Calculated properties

## Sb4Te3(10-17) slab (No. 166)
r2SCAN+D4 results
work function: 4.20 eV

## Na2BeSnS4 (I-4)
r2SCAN results
electronic permittivity by r2SCAN: 4.45

## akermanite dicalcium magnesium disilicate
r2SCAN results
formation energy: -3.22 eV per atom
experimental value: formation enthalpy = -902.3 kcal/mol (akermanite, single crystal, 298 K)

## Nb13Sn3 (Pmmm), no spin
r2SCAN results
density: 8.74 g/cm³
cohesive energy: 6.00 eV/atom
states at Fermi level: 0.954 per eV per atom